First-principles data

TlAsS2 in P-1, free-standing 2D crystal, 2-layer stack by HSE06 -> ionization potential 5.3 eV
Li4UO5 in I4/m, (110) facet, 9.5 Å thick by sX-LDA -> ionization potential 6.7 eV
Cs2LiSb in Cmcm, (010) surface, 21.8 Å film by PBEsol -> ionization potential 2.6 eV
HfZrSSe3 in Cm, free-standing 2D crystal, 2-layer stack by r2SCAN+rVV10 (remark: doubtful) -> ionization potential 6.1 eV
wolframite-type magnesium molybdate in P2/c, (010) facet, 5.7 Å thick by r2SCAN+D3(BJ)-ATM -> ionization potential 7.4 eV
Pt3TeS5 in Cm, free-standing 2D crystal, 1-layer slab by HSE06+D3(BJ) (remark: doubtful) -> ionization potential 5.8 eV
LaNiSb in P6_3/mmc, (11-20) facet, 4.4 Å thick by HSEsol (remark: doubtful: this k-mesh is coarse for a metal) -> ionization potential 4.2 eV
D4 silver antimony telluride, (110) facet, 6.0 Å thick by PBEsol -> ionization potential 4.2 eV
Fr2TeS2 in Cmc2_1, (110) facet, 19.2 Å thick by TASK -> ionization potential 3.4 eV
potassium hexafluorophosphate in R-3, (11-20) facet, 3.7 Å thick by HSE06 -> ionization potential 10.6 eV
YBiO2I2 in P4mm, free-standing 2D crystal, 2-layer stack by BEEF-vdW (remark: doubtful) -> ionization potential 6.5 eV
BeHgS2 in Pna21, (100) surface, 16.0 Å film by TM -> ionization potential 6.0 eV
GaAlN2 in Cm, (010) facet, 4.7 Å thick by rev-vdW-DF2 -> ionization potential 5.6 eV
WMo2Se4Te2 in Cm, sheet, 1 layer by N12-SX (remark: doubtful) -> ionization potential 5.6 eV
IrBiS in Pca2_1, (100) facet, 9.2 Å thick by HISS+SOC -> ionization potential 4.9 eV
InGeGaTe3 in P3m1, (11-20) facet, 4.2 Å thick by r2SCAN -> ionization potential 5.2 eV
GaAl3N2P2 in P3m1, (11-20) facet, 3.5 Å thick by HISS -> ionization potential 6.7 eV
Mg3V2O8 in R-3m, (0001) surface, 9.1 Å film by LDA+U -> ionization potential 7.3 eV
YSc2In2N5 in I4/mmm, (110) surface, 7.0 Å film by HSE06 -> ionization potential 4.3 eV
SrAu2SnSe4 in I222, (010) facet, 19.7 Å thick by PBEsol -> ionization potential 5.0 eV
α-lithium magnesium nitride in F-43m, (110) facet, 5.3 Å thick by sX-LDA -> ionization potential 4.5 eV
Na3Ba3AsSb2, slab model of the (10-10) surface, about 7 Å thick, orientation given in the ordered crystal's axes, with calcium in place of the outermost barium by PBEsol+D3 -> ionization potential 3.1 eV
ScTeI in Pmmn, free-standing 2D crystal, 1-layer slab by r2SCAN+D3(BJ) -> ionization potential 5.5 eV
KLiS, (100) film, about 13 Å thick, with Na for the outermost K by PBEsol -> ionization potential 4.7 eV